DFT results

V2N [No. 162], substitutional Os on the N site (Os_N), most favorable crystallographically distinct site by optB86b-vdW on r2SCAN geometries (remark: not checked against measurements) → E_sol(Os) vs. bulk Os and N2 7.18 eV
amorphous In-Ga-Zn oxide (In:Ga:Zn = 2:1:1), O atom (neighbours Zn at 2.05 Å (which has 4 O), In at 2.16 Å (5 O), In at 2.16 Å (5 O), In at 2.38 Å (6 O); 2.57 Å from the defect) at an O vacancy holding one H (charge -1; as H on metal; the missing O was bonded to 1 Ga and 2 Zn; nearest metals Zn at 1.6 Å, Ga at 1.6 Å, Zn at 2.6 Å, Zn at 2.7 Å and Zn at 3.4 Å) by r2SCAN ΔSCF (remark: not checked against measurements; a learned potential made the glass; it may ionize in a larger cell; metals trap two of the electrons, and in HSE06 such forms are almost never as stable as charge +1; without the cell's charged background, about 0.2 eV higher per unit of positive charge) → O 1s XPS binding energy shift vs. the mean over O atoms in the defect-free film -0.41 eV